Computed values

Compound; Space group; System; Theory; Remark; Result
SrZn₂AlGe; #44; (001) surface, Sr-terminated, with Ge beneath; r²SCAN; -; WF 2.2 eV
YAl3N4; Cm; Y vacancy; r²SCAN with HSE06 band edges; further charges may be stable; photoluminescence linewidth at 300 K for recombination of a valence-band hole with the defect in charge state -1 0.58 eV
copper germanium sulphide; #44; (010) surface, CuS-terminated, with GeS beneath; r²SCAN; -; direction-averaged surface stress (tensile positive) -0.4 N/m
antimony(III) sulfide; #12; V_{S}, atomic position 4i: 0.43, 0, 0.15; r²SCAN+rVV10 with HSE06 band edges; further charges may be stable; "number of unpaired electrons in the +2 charge state 0.00; number of unpaired electrons in the +1 charge state 1; number of unpaired electrons in the 0 charge state 0.00; number of unpaired electrons in the -2 charge state 0.00"
Y2N; P-3m1; -; r²SCAN+rVV10; -; "vertical distance between the top and bottom atoms of a layer 2.64 Å; lattice strain on going from bulk to free-standing monolayer -0.6 %; interlayer d-spacing of the bulk 5.89 Å; distance of closest approach between atoms of different layers 3.81 Å"
ordered Si₀.₅Ge₀.₅; -; antimony diffusing interstitially, ordered zinc-blende, singly negative; HSE06; -; energy barrier for diffusion within the (1 1̄ 1̄) plane 0.94 eV
Na₂Hf(OH)₆; #148; (101̄1) surface, H-terminated, with O and Na beneath, from the bulk band edges; r²SCAN+rVV10; -; valence band maximum below the vacuum level 5.3 eV
chalcopyrite silver aluminum ditelluride; -; I_{Te}; r²SCAN+rVV10 with HSE06 band edges; -; "number of unpaired electrons in the +1 charge state 0.00; number of unpaired electrons in the 0 charge state 1; number of unpaired electrons in the -1 charge state 0.00"